First-principles data

wolfram [Im$\bar{3}$m], Sb solute substituting for W at the 71° mixed dislocation with Burgers vector 1/2⟨111⟩, Burgers vector 1/2⟨111⟩, line along ⟨111⟩, glide plane (110), one defect per 8.2 Å of line / DFT (PBEsol) / d$_{NN}$(Sb) at the dislocation core 2.73 angstrom / q_Löwdin(Sb) at the dislocation core 0.05 e / distance from the dislocation core center to the most stable site 2.3 angstrom / excess Voronoi volume of the lowest-energy site, evaluated in the undecorated dislocation core 13.0 %
added Sb atom in a-Al$_2$O$_3$, charge +2, mean over cells' lowest sites / DFT (r2SCAN) (remark: this method missed its lab check; a learned potential made the glass) / first-neighbour distance of the Sb atom 2.03 angstrom
Ge [Fd-3m], Sb on Ge's site at the 90° Shockley partial, Burgers vector 1/6⟨112⟩, line along ⟨110⟩, glide plane (111), core structure: glide set, with the double-period reconstruction, one defect per 16.1 Å of line / DFT (r2SCAN) / shortest interatomic distance from Sb in the bulk crystal (charge state +1) 2.63 angstrom / Löwdin charge of Sb in the bulk, charge state +1 0.37 e
elemental silicon [Fd$\bar{3}$m], antimony replacing silicon at the Shockley partial of 30° character, Burgers vector 1/6⟨112⟩, line along ⟨110⟩, glide plane (111), core structure: glide set, with its core atoms paired along the line, one defect per 15.4 Å of line / DFT (r2SCAN) / shortest interatomic distance from Sb in the bulk crystal (charge state +1) 2.56 angstrom / Löwdin charge of Sb in the bulk, charge state +1 0.34 e
added Sb atom in a-SiCN:H (H content 39 at.%), charge +1, mean over cells' lowest sites / DFT (r2SCAN) (remark: this method missed its lab check; the glass is a bond-switching model) / first-neighbour distance of the Sb atom 2.08 angstrom
added Sb atom in a-Si$_3$N$_4$, charge -1, mean over cells' lowest sites / DFT (r2SCAN) (remark: this method missed its lab check; a learned potential made the glass; the guest binds to a flaw of the glass in some cells) / first-neighbour distance of the Sb atom 2.20 angstrom
added Sb atom in a-Si$_2$N$_2$O, charge 0, mean over cells' lowest sites / DFT (r2SCAN) (remark: this method missed its lab check; a learned potential made the glass; the guest binds to a flaw of the glass in some cells) / first-neighbour distance of the Sb atom 2.10 angstrom